Relaxed structures from a DFT study of one B atom on free-standing monolayer 1H-WSe2 with two Se vacancies, one in each face and as close as they can be

They can include metastable forms, forms that only their symmetry keeps from distorting, and reference structures, such as a clean host or a free molecule. Many lattices were held, and may come from another functional. Learned potentials proposed many of the starting structures, and made any amorphous part.

A sheet (1 B, 52 Se and 27 W atoms, net moment 1 μB), relaxed in r2SCAN+rVV10:
80
Lattice="14.869 8.5846 0 -14.869 8.5846 0 0 0 17" pbc="T T F"
Se -1.618 2.829 6.818
Se 1.619 2.847 6.806
Se -4.943 2.854 6.838
Se 4.943 2.858 6.833
Se -9.939 5.737 6.84
Se -6.621 5.723 6.829
Se -3.305 5.715 6.826
Se -0.003 5.706 6.841
Se 3.303 5.721 6.823
Se 6.615 5.726 6.827
Se 9.93 5.735 6.839
Se -8.287 8.585 6.828
Se -4.968 8.582 6.827
Se -1.658 8.579 6.822
Se 1.653 8.581 6.821
Se 4.964 8.587 6.827
Se 8.283 8.586 6.828
Se 11.655 8.587 6.848
Se -6.613 11.447 6.826
Se -3.309 11.444 6.82
Se -0.004 11.445 6.823
Se 6.607 11.45 6.829
Se 3.3 11.451 6.822
Se -1.654 14.331 6.808
Se 1.631 14.345 6.822
Se -11.66 8.592 6.85
W -1.588 0.986 8.53
W 1.591 1.014 8.529
W -6.609 3.816 8.49
W -3.281 3.809 8.49
W 0.005 3.78 8.5
W 3.284 3.814 8.486
W 6.605 3.817 8.488
W -8.275 6.683 8.494
W -4.962 6.671 8.489
W -1.66 6.676 8.489
W 1.656 6.677 8.488
W 4.958 6.675 8.487
W 8.267 6.683 8.492
W -9.945 9.531 8.49
W -6.625 9.537 8.488
W -3.309 9.538 8.485
W -0.003 9.533 8.483
W 3.303 9.542 8.485
W 6.62 9.539 8.489
W 9.942 9.524 8.492
W -4.955 12.399 8.488
W -1.658 12.404 8.479
W 1.647 12.408 8.48
W 4.946 12.402 8.491
W -0.026 15.23 8.511
W -3.268 15.258 8.502
W 3.266 15.266 8.505
B 0.028 17.087 9.313
Se -4.946 2.857 10.143
Se 4.945 2.862 10.142
Se -0.001 5.718 10.145
Se -4.965 8.584 10.146
Se -1.656 8.585 10.149
Se 1.651 8.586 10.148
Se 4.96 8.587 10.145
Se -6.613 11.446 10.149
Se -3.303 11.445 10.149
Se -0.005 11.444 10.138
Se 3.293 11.45 10.15
Se -1.637 2.835 10.186
Se 1.644 2.848 10.194
Se -6.617 5.723 10.153
Se -3.307 5.719 10.152
Se 3.304 5.723 10.15
Se 6.61 5.724 10.151
Se -11.64 8.606 10.159
Se -8.284 8.591 10.154
Se 8.277 8.589 10.155
Se 11.638 8.596 10.157
Se 6.606 11.447 10.151
Se -4.946 14.309 10.151
Se -1.626 14.31 10.184
Se 1.607 14.322 10.175
Se 4.938 14.312 10.154

A sheet (1 B, 52 Se and 27 W atoms, net moment 1 μB), relaxed in r2SCAN+rVV10:
80
Lattice="14.869 8.5846 0 -14.869 8.5846 0 0 0 17" pbc="T T F"
Se -11.639 8.526 6.684
Se -0.014 11.44 6.73
Se 3.308 11.435 6.732
Se -3.314 11.47 6.74
Se 1.626 14.318 6.697
Se 4.967 14.277 6.732
Se -1.578 14.383 6.729
Se -1.607 2.845 6.827
Se 4.892 2.849 6.785
Se -4.913 2.864 6.796
Se -6.611 5.72 6.773
Se -3.312 5.708 6.801
Se -0.024 5.737 6.774
Se 3.268 5.671 6.795
Se 6.604 5.714 6.774
Se 9.948 5.748 6.761
Se -8.316 8.589 6.777
Se -4.986 8.59 6.769
Se -1.679 8.593 6.76
Se 1.651 8.572 6.764
Se 4.973 8.566 6.759
Se 8.319 8.586 6.766
Se 11.732 8.621 6.792
Se 6.633 11.43 6.759
Se -6.633 11.451 6.767
Se 1.527 2.69 6.973
W -13.462 8.976 8.344
W -6.599 3.809 8.435
W 6.58 3.801 8.434
W -8.288 6.662 8.42
W -4.972 6.686 8.441
W -1.669 6.708 8.449
W 1.622 6.676 8.446
W 4.945 6.668 8.43
W 8.283 6.68 8.421
W -10.005 9.524 8.427
W -6.643 9.541 8.428
W -0.012 9.549 8.408
W 3.315 9.542 8.408
W 6.637 9.525 8.419
W 9.985 9.535 8.433
W -3.328 9.568 8.417
W -4.955 12.417 8.413
W -1.642 12.423 8.391
W 1.641 12.391 8.384
W 4.958 12.384 8.406
W 3.296 15.208 8.386
W -3.228 15.284 8.408
W 0.115 15.394 8.365
W -1.445 1.011 8.498
W -3.28 3.813 8.48
W 3.276 3.783 8.473
W -0.096 3.96 8.557
B 0.242 1.91 9.452
Se -1.551 14.38 10.037
Se -6.631 5.725 10.092
Se 3.294 5.732 10.105
Se 6.615 5.722 10.082
Se -3.323 5.751 10.116
Se -11.737 8.53 10.067
Se -8.323 8.578 10.076
Se -4.981 8.609 10.088
Se -1.677 8.637 10.084
Se 1.654 8.615 10.074
Se 4.968 8.586 10.076
Se 8.307 8.581 10.082
Se 11.706 8.595 10.075
Se -9.937 11.41 10.104
Se 6.607 11.431 10.079
Se 9.914 11.429 10.106
Se -6.614 11.455 10.082
Se -3.297 11.487 10.071
Se -0.008 11.461 10.055
Se 3.291 11.451 10.064
Se -4.911 14.33 10.067
Se 1.617 14.327 10.053
Se 4.938 14.281 10.075
Se -0.039 5.861 10.178
Se -1.675 2.859 10.279
Se 1.604 3.03 10.316
